First-principles data

With DFT-r2SCAN, we obtain for solute Os atoms in TiN (Fm-3m) (chemical-potential range limited by precipitation of the pure elements or by vacancies forming spontaneously, without other compounds as competing phases) (remark: this method missed its lab check) an equilibrium Ea for Ti-vacancy-assisted diffusion from the ground-state site, Ti-rich of 5.49 eV, an equilibrium Ea for N-vacancy-assisted diffusion from the ground-state site, Ti-rich of 4.02 eV, an equilibrium Ea for Ti-vacancy-assisted diffusion from the ground-state site, N-rich of 3.28 eV and an equilibrium Ea for N-vacancy-assisted diffusion from the ground-state site, N-rich of 10.66 eV.
With DFT-r2SCAN, we obtain for solute Ga atoms in TiB2 (P6/mmm) (chemical-potential range limited by precipitation of the pure elements or by vacancies forming spontaneously, without other compounds as competing phases) (remark: this method missed its lab check; may not be converged with the cell's size; this route is in doubt) an equilibrium Ea for Ti-vacancy-assisted diffusion from the ground-state site, Ti-rich of 13.32 eV and an equilibrium Ea for Ti-vacancy-assisted diffusion from the ground-state site, B-rich of 6.80 eV.
With DFT-r2SCAN, we obtain for solute Pd atoms in TiSi (Pnma) (chemical-potential range limited by precipitation of the pure elements or by vacancies forming spontaneously, without other compounds as competing phases) (remark: this method missed its lab check) an equilibrium Ea for Ti-vacancy-assisted diffusion from the ground-state site, Ti-rich of 8.66 eV and an equilibrium Ea for Ti-vacancy-assisted diffusion from the ground-state site, Si-rich of 4.63 eV.
With PBEsol on r²SCAN geometries, we obtain for solute Zr atoms in Ti5Si3 (P63/mcm) (chemical-potential range limited by precipitation of the pure elements or by vacancies forming spontaneously, without other compounds as competing phases) (remark: the same calculation in r2SCAN missed its lab check; this route is in doubt) an equilibrium Ea for Ti-vacancy-assisted diffusion from the ground-state site, Ti-rich of 5.88 eV and an equilibrium Ea for Ti-vacancy-assisted diffusion from the ground-state site, Si-rich of 4.54 eV.
Calculations on solute Hf atoms in TiSi2 (Cmcm) (chemical-potential range limited by precipitation of the pure elements or by vacancies forming spontaneously, without other compounds as competing phases) with optB86b-vdW on r²SCAN geometries (remark: the same calculation in r2SCAN missed its lab check) yield an equilibrium Ea for Ti-vacancy-assisted diffusion from the ground-state site, Ti-rich of 8.17 eV and an equilibrium Ea for Ti-vacancy-assisted diffusion from the ground-state site, Si-rich of 6.40 eV.